{"formula": "Ti2GeO6", "sg": "C2/c, #15", "xc": "DFT (PBEsol)", "cell length a [Å]": 11.53, "lattice constant b [Å]": 12.28, "c lattice constant [Å]": 5.899, "crystal density [g/cm^3]": 2.444, "nearest-neighbor distance averaged over all atoms [Å]": 1.768, "∠(a, c) of the conventional cell [degrees]": 120.7}
{"formula": "V2Sn2S3Se5", "sg": "Cm, #8", "case": "2D form, number of layers: 1", "xc": "HSE12s", "magnetization M [μB per atom]": 0.23}
{"formula": "Si6C", "sg": "R3m, #160", "case": "neutral Si self-interstitial (Si_i), cell size N_atoms = 42", "xc": "DFT (r2SCAN)", "greatest distance moved by any host atom [Å]": 0.925}
{"formula": "ordered AlP0.5As0.5", "sg": "P3m1, #156", "case": "neutral As self-interstitial (As_i), cell size N_atoms = 64", "xc": "DFT (r2SCAN)", "remark": "doubtful", "total spin magnetic moment of the cell [Bohr magnetons]": 0.111, "maximum site-projected spin moment [Bohr magnetons]": 0.020}
{"formula": "Cs2SrSn2Se4", "sg": "C2/m, #12", "xc": "r2SCAN+D3(BJ)-ATM", "average volume per atom [Å³ per atom]": 34.7}
{"formula": "Mg4Y3Cu2", "sg": "C2/m, #12", "xc": "DFT (r2SCAN)", "cell length a [Å]": 15.62, "lattice constant b [Å]": 3.578, "c lattice constant [Å]": 7.671, "crystal density [g/cm^3]": 3.821, "nearest-neighbor distance averaged over all atoms [Å]": 2.778, "∠(a, c) of the conventional cell [degrees]": 95.21}
{"formula": "CsVS2O8", "sg": "P-3, #147", "case": "neutral vanadium-on-S antisite defect, cell size N_atoms = 36", "xc": "DFT (r2SCAN)", "total spin magnetic moment of the cell [Bohr magnetons]": 5, "maximum site-projected spin moment [Bohr magnetons]": 1.543}
{"formula": "In2AlAs2Sb(100) surface", "sg": "I-4m2, #119", "case": "10.8-Å-thick slab", "xc": "SCAN+rVV10", "conduction band minimum below the vacuum level [eV]": 4.14}
{"formula": "BaMg2Ag4Zn", "sg": "R-3m, #166", "case": "neutral Ba self-interstitial (Ba_i), 32-atom supercell, elemental reference states", "xc": "hybrid DFT (HSE06)", "remark": "doubtful: it includes the strain energy of another functional's geometry", "formation energy [eV]": 2.21}
{"formula": "BaCaMg", "sg": "I4mm, #107", "case": "Cu replacing Mg (Cu_Mg), site fraction 1/9", "xc": "PET-OMat-S (machine-learned potential)", "energy of substitution [eV]": 0.32}
{"formula": "Li2MgTiO4", "sg": "I-4m2", "xc": "hybrid DFT (HSE06)", "calculated band gap [eV]": 3.55}
{"formula": "CaLa2YIn8", "sg": "R3m, #160", "xc": "mBEEF", "remark": "doubtful: it includes the strain energy of another functional's geometry", "enthalpy of formation [eV atom⁻¹]": -0.54}
{"formula": "ZrCr6Ge6", "sg": "P6/mmm, #191", "xc": "DFT (PBEsol)", "enthalpy of formation [eV atom⁻¹]": -0.26}
{"formula": "VZn7", "sg": "Fm-3m, #225", "case": "Hf replacing vanadium (Hf_V), site fraction 1/4", "xc": "MACE-MPA-0 (machine-learned potential)", "energy of substitution [eV]": -0.26}
{"formula": "CoNi2", "sg": "I41/amd", "case": "(001) surface, 10.3 Å film", "xc": "DFT (r2SCAN)", "work function Φ [eV]": 4.66}
{"formula": "BaSr3Sb2O", "sg": "I4mm, #107", "case": "N replacing O (N_O), site fraction 1/5", "xc": "DFT (PBEsol)", "energy of substitution [eV]": 4.74}
{"formula": "CoPt(110) surface", "sg": "P4/nmm, #129", "case": "7.6-Å-thick slab", "xc": "PET-OMat-S (machine-learned potential)", "surface energy per unit area [J m-2]": 2.14}
{"formula": "Ta3TiP4", "sg": "C2", "xc": "DFT (r2SCAN)", "calculated band gap [eV]": 0.00}
{"formula": "ordered Hf0.8Ti0.2N(110) surface", "sg": "I4/m, #87", "case": "14.9-Å-thick slab", "xc": "hybrid DFT (HSE06)", "work function Φ [eV]": 2.61}
{"formula": "SrHfIr2Al", "sg": "I-4m2", "case": "neutral Ir vacancy, 25-atom cell", "xc": "GAM", "DOS within ~0.4 eV of EF [states/eV per atom]": 0.573}
{"formula": "MgScCu2Ga2", "sg": "P-3m1, #164", "xc": "DFT (PBEsol)", "DOS within ~0.4 eV of EF [states/eV per atom]": 0.423}
{"formula": "W2Mo2STe7", "sg": "P3m1, #156", "case": "Sn replacing W (Sn_W) (next to 6 Te), site fraction 1/6", "xc": "DFT (PBEsol)", "remark": "doubtful: it includes the strain energy of another functional's geometry", "energy of substitution [eV]": 2.61}
{"formula": "Li2TiN2", "sg": "P-3m1, #164", "xc": "GAM", "average volume per atom [Å³ per atom]": 9.2}
{"formula": "La3CoGa3Ge2", "sg": "P-62m, #189", "xc": "DFT (PBEsol)", "polycrystalline transverse sound velocity [km s⁻¹]": 2.441, "Debye temperature derived from elastic moduli [K]": 292.1}